amorphous ternary oxide containing gallium and zinc in a mole ratio of 1 to 1, O atom (bonded to 2 Ga and 1 Zn; 2.92 Å from the defect) at an O vacancy with one H 2.5 Å away (charge -1; as H on metal; the missing O was bonded to 1 Ga and 2 Zn; the metals nearest to the vacant site are Ga at 1.6 Å, Zn at 1.7 Å, Zn at 2.2 Å, Ga at 2.9 Å and Ga at 3.3 Å) by HSE06 on r2SCAN geometries (remark: such values missed their lab check; a learned potential made the glass; metals trap two of the electrons; the sign means little, as η is near 1) => quadrupole coupling C_Q of ¹⁷O 4.45 MHz
amorphous In-Ga-Zn-O (In:Ga:Zn = 5:1:3), O atom (neighbours Zn at 2.02 Å (which has 3 O), Zn at 2.04 Å (4 O), In at 2.12 Å (5 O), In at 2.18 Å (5 O); 2.82 Å from the defect) at an O vacancy holding one H (charge +1; as H on metal; the missing O was bonded to 2 In and 2 Zn; nearest metals In at 1.9 Å, Zn at 2.0 Å, Zn at 2.4 Å, In at 2.6 Å and Ga at 3.5 Å) by r2SCAN meta-GGA (remark: such values missed their lab check; a learned potential made the glass) => quadrupole coupling C_Q of ¹⁷O 3.72 MHz, field-gradient asymmetry η 0.40
low-density a-InGaZnO4 (ρ = 5.53 g/cm³), O atom (bonded to 2 In and 1 Ga; 2.40 Å from the defect) at interstitial H (charge +1; as a hydroxyl; nearest metals In at 2.5 Å, In at 2.6 Å, Ga at 2.9 Å, In at 3.2 Å and In at 3.5 Å) by r2SCAN meta-GGA (remark: such values missed their lab check; a learned potential made the glass) => quadrupole coupling C_Q of ¹⁷O 4.36 MHz, field-gradient asymmetry η 0.76
amorphous ternary oxide containing indium and gallium in a mole ratio of 2 to 1, O atom (bonded to 3 In and 1 Ga; 3.76 Å from the defect) at an O vacancy holding one H (charge -1; as H on metal; the missing O was bonded to 2 In and 1 Ga; nearest metals Ga at 1.9 Å, In at 2.1 Å, In at 2.3 Å, In at 3.2 Å and Ga at 3.3 Å) by r2SCAN meta-GGA (remark: such values missed their lab check; a learned potential made the glass; metals trap two of the electrons, and in HSE06 such forms are almost never as stable as charge +1) => quadrupole coupling C_Q of ¹⁷O -1.39 MHz, field-gradient asymmetry η 0.64
amorphous In-Ga oxide (In:Ga = 1:5), O atom (bonded to 1 In and 2 Ga; 3.00 Å from the defect) at interstitial H (charge +1; as a hydroxyl; nearest metals Ga at 2.5 Å, Ga at 2.6 Å, In at 2.8 Å, Ga at 2.8 Å and Ga at 2.8 Å) by HSE06 on r2SCAN geometries (remark: such values missed their lab check; a learned potential made the glass; includes a lasting rearrangement of the glass) => quadrupole coupling C_Q of ¹⁷O 7.43 MHz
amorphous ternary oxide containing indium and zinc in a mole ratio of 2 to 1, O atom (bonded to 3 In; 1.81 Å from the defect) at interstitial H (charge +1; as a hydroxyl; nearest metals Zn at 2.4 Å, In at 2.6 Å, In at 2.8 Å, In at 2.9 Å and In at 3.0 Å) by HSE06 on r2SCAN geometries (remark: such values missed their lab check; a learned potential made the glass; the structure isn't a minimum in HSE06) => quadrupole coupling C_Q of ¹⁷O 5.19 MHz
amorphous ternary oxide containing gallium and zinc in a mole ratio of 1 to 5, O atom (bonded to 1 Ga and 3 Zn at 1.86 to 2.16 Å), defect-free, quenched sample 3 by HSE06 on r2SCAN geometries (remark: such values missed their lab check; a learned potential made the glass) => quadrupole coupling C_Q of ¹⁷O -3.51 MHz
amorphous In-Ga-Zn oxide (In:Ga:Zn = 1:4:1), O atom (bonded to 1 In, 2 Ga and 1 Zn; 3.28 Å from the defect) at interstitial H (charge +1; as a hydroxyl; nearest metals Ga at 2.4 Å, Zn at 2.5 Å, Ga at 3.1 Å, Ga at 3.2 Å and Ga at 3.3 Å) by r2SCAN meta-GGA (remark: such values missed their lab check; a learned potential made the glass; includes a lasting rearrangement of the glass; the sign means little, as η is near 1) => quadrupole coupling C_Q of ¹⁷O -1.59 MHz, field-gradient asymmetry η 0.98
amorphous In-Ga-Zn-O (In:Ga:Zn = 10:1:1), O atom (bonded to 4 In at 2.09 to 2.21 Å), defect-free, quenched sample 6 by HSE06 on r2SCAN geometries (remark: such values missed their lab check; a learned potential made the glass) => quadrupole coupling C_Q of ¹⁷O 2.18 MHz
amorphous In-Ga-Zn oxide (In:Ga:Zn = 3:1:1), O atom (bonded to 3 In and 1 Zn; 3.50 Å from the defect) at an O vacancy with one H 2.8 Å away (charge -1; as H on metal; the missing O was bonded to 3 In; the metals nearest to the vacant site are In at 1.6 Å, In at 1.8 Å, In at 2.3 Å, In at 3.2 Å and Ga at 3.6 Å) by LAK on r2SCAN geometries (remark: such values missed their lab check; a learned potential made the glass; it may ionize in a larger cell; metals trap two of the electrons, and in HSE06 such forms are almost never as stable as charge +1) => quadrupole coupling C_Q of ¹⁷O 3.05 MHz
amorphous In-Ga-Zn-O (In:Ga:Zn = 1:2:1), O atom (bonded to 3 In and 1 Ga; 3.16 Å from the defect) at interstitial H (charge +1; as a hydroxyl; nearest metals Zn at 2.3 Å, In at 2.4 Å, Ga at 2.6 Å, In at 2.6 Å and Ga at 2.8 Å) by r2SCAN meta-GGA (remark: such values missed their lab check; a learned potential made the glass) => quadrupole coupling C_Q of ¹⁷O -2.15 MHz, field-gradient asymmetry η 0.28
amorphous ternary oxide containing gallium and zinc in a mole ratio of 2 to 1, O atom (bonded to 2 Ga and 1 Zn; to 2 Ga without the defect; 2.66 Å from the defect) at interstitial H (charge -1; as H on metal; nearest metals Zn at 1.6 Å, Ga at 1.8 Å, Ga at 2.9 Å, Zn at 3.1 Å and Zn at 3.2 Å) by r2SCAN meta-GGA (remark: such values missed their lab check; a learned potential made the glass; usually not the lowest form at this charge) => quadrupole coupling C_Q of ¹⁷O -4.94 MHz, field-gradient asymmetry η 0.85
amorphous In-Ga-Zn-O (In:Ga:Zn = 2:1:3), O atom (bonded to 4 Zn; 3.47 Å from the defect) at an O vacancy (charge 0; the missing O was bonded to 1 Ga and 2 Zn; nearest metals Ga at 1.4 Å, Zn at 1.5 Å, Zn at 2.1 Å, Zn at 3.1 Å and In at 3.5 Å) by r2SCAN meta-GGA (remark: such values missed their lab check; a learned potential made the glass) => quadrupole coupling C_Q of ¹⁷O 3.25 MHz, field-gradient asymmetry η 0.43
amorphous In-Ga-Zn-O (In:Ga:Zn = 2:3:1), O atom (bonded to 2 In and 1 Ga; 3.50 Å from the defect) at interstitial H (charge +1; as a hydroxyl; nearest metals Ga at 2.6 Å, Ga at 2.6 Å, In at 2.7 Å, Zn at 2.8 Å and Ga at 2.8 Å) by HSE06 on r2SCAN geometries (remark: such values missed their lab check; a learned potential made the glass; includes a lasting rearrangement of the glass) => quadrupole coupling C_Q of ¹⁷O 5.99 MHz
amorphous ternary oxide containing indium and zinc in a mole ratio of 1 to 2, O atom (bonded to 1 In and 3 Zn; 3.41 Å from the defect) at an O vacancy holding one H (charge +1; as H on metal; the missing O was bonded to 2 In and 1 Zn; nearest metals Zn at 1.8 Å, In at 2.0 Å, In at 2.3 Å, In at 3.2 Å and Zn at 3.5 Å) by HSE06 on r2SCAN geometries (remark: such values missed their lab check; a learned potential made the glass) => quadrupole coupling C_Q of ¹⁷O 2.36 MHz
amorphous Ga-Zn oxide (Ga:Zn = 5:1), O atom (bonded to 3 Ga at 1.84 to 1.94 Å), defect-free, quenched sample 6 by HSE06 on r2SCAN geometries (remark: such values missed their lab check; a learned potential made the glass) => quadrupole coupling C_Q of ¹⁷O 6.10 MHz